First-principles data

K2CuIrH6 (No. 164) | DD-r²SCANH | calculated smallest direct gap 4.518 eV
CsRbBi2S4 (C2) | DFT (PBEsol) | mean electron mass 0.71 m_e
AlInO2 (I4mm) | OFR2 | volume 15 Å³/atom
RbKPtF6 (No. 149) | DFT (r2SCAN) | calculated band gap 3.4 eV
Hf2RuCu (Fm-3m), -1.6% uniaxial strain along [110] | DFT (r2SCAN) | lowest optical phonon at the zone centre (negative if imaginary) 116.3 cm⁻¹
Sc2Se3 (Pnma), +3% biaxial strain in the (001) plane | DFT (r2SCAN) | lowest optical phonon at the zone centre (negative if imaginary) 50.86 cm⁻¹
ZrIr2Ga (No. 139) | hybrid DFT (HSE06) | volume 16 Å³/atom
wurtzite boron phosphide (No. 186) | DFT (PBEsol) | calculated band gap 0.8 eV; vs lab value: BP (F-43m): band gap = 2.0 eV (298 K)